PBEsol run on HgS, (110)-oriented slab, ~10 Å thick, outermost S replaced by Se finished: electron affinity = 4.84 eV
PBEsol run on Cd2SeTe [P3m1], (11-20) surface, 6.7 Å film finished: electron affinity = 3.91 eV
PBE run on InGaAs2 [C2], (100)-oriented surface, film 21.1 angstroms in thickness finished: electron affinity = 4.47 eV
WC run on Ga5P2As3 [Imm2], (100) surface, 5.9 Å film finished: electron affinity = 4.79 eV
optB88-vdW run on BiI3-type FeCl3, isolated sheet, 2-layer slab (remark: not the ground state) finished: electron affinity = 7.01 eV
HSE06@PBE run on alpha-HgI2, isolated sheet, 3-layer slab finished: electron affinity = 4.29 eV
r2SCAN run on In2GaSe3 [P1], isolated sheet, 1 ML finished: electron affinity = 4.01 eV
PBE+D3(BJ) run on HfZrTiSe6 [R3], isolated sheet, 1 ML finished: electron affinity = 5.23 eV
LAK run on Pb6S5Se [P-3m1], (10-10)-oriented surface, film 11.1 angstroms in thickness finished: electron affinity = 3.83 eV
PBE0@PBE run on moganite (SiO2) [C2/c], (001) surface, 13.7 Å film finished: electron affinity = 3.70 eV; vs expt.: SiO2 (amorphous): electron affinity = 0.9 eV (300 K, approximate)
PBE run on TaSiC2 [R3m], (11-20)-oriented surface, film 6.4 angstroms in thickness finished: electron affinity = 4.06 eV
PBE run on NaC [I41/acd], (110)-oriented surface, film 11.8 angstroms in thickness finished: electron affinity = 1.71 eV
HSEsol run on Bi2Sb2SeSTe4, isolated sheet (remark: doubtful) finished: electron affinity = 4.09 eV
SCAN run on Al6As5P [P31m], (10-10)-oriented surface, film 18.1 angstroms in thickness finished: electron affinity = 3.79 eV
PBEsol run on beta-Sn3N4, (0001)-oriented surface, film 3.4 angstroms in thickness finished: electron affinity = 4.95 eV
PBEsol run on GeSiO4 [P2/c], (001) surface, 7.0 Å film finished: electron affinity = 4.20 eV
vdW-DF-C09 run on BaZnO2 [P3121], (10-10)-oriented surface, film 11.9 angstroms in thickness finished: electron affinity = 1.66 eV
HSE06 run on hexagonal Na3Bi [P63/mmc], (0001) surface, 14.4 Å film finished: electron affinity = 2.64 eV
revPBE run on TiO2(B) [C2/m], (100)-oriented surface, film 5.8 angstroms in thickness finished: electron affinity = 4.37 eV; vs expt.: TiO2 (rutile, P42/mnm): electron affinity = 4 eV
r2SCAN run on Al5P2As3 [R3m], (11-20) surface, 4.0 Å film finished: electron affinity = 3.63 eV
PBE0@PBE run on AgP2BiSe6 [R-3], isolated sheet, 3-layer slab (remark: doubtful) finished: electron affinity = 3.68 eV
PBEsol+D3(BJ) run on CuPt-ordered InGaP2, (11-20)-oriented surface, film 4.0 angstroms in thickness finished: electron affinity = 3.74 eV
PBE run on CdS, (11-20) film, about 8 Å thick, with Te for the outermost S finished: electron affinity = 3.84 eV
PBEsol run on InGaSb2 [Pmn21], (100)-oriented surface, film 8.9 angstroms in thickness finished: electron affinity = 3.97 eV
r²SCAN+rVV10 run on rhombohedral WS2, isolated sheet, 5-layer slab (remark: doubtful) finished: electron affinity = 3.96 eV
PBE run on GaAlO3 [R-3], (11-20)-oriented surface, film 4.9 angstroms in thickness finished: electron affinity = 4.62 eV
LDA run on Cd2HgSeTe2 [P3m1], (11-20)-oriented surface, film 4.5 angstroms in thickness finished: electron affinity = 3.82 eV
PBEsol run on Cd2PCl, (11-20)-oriented slab, thickness ≈ 9 Å, indices referred to the ordered cell, Bi substituted for the outermost P finished: electron affinity = 4.10 eV
r2SCAN run on SiGe [Ama2], (100) surface, 5.9 Å film, hydrogen-capped finished: electron affinity = 3.15 eV
r2SCAN run on MoSeTe [P-3m1], isolated sheet, 4-layer slab finished: electron affinity = 4.49 eV
PBEsol run on GeSiAs2O [Cc], (010)-oriented surface, film 6.3 angstroms in thickness finished: electron affinity = 4.25 eV
HSE06 run on galena (PbS) [Fm-3m], (001)-oriented surface, film 12.0 angstroms in thickness finished: electron affinity = 2.98 eV; vs expt.: PbS (Fm-3m): electron affinity = 4.6 eV (300 K)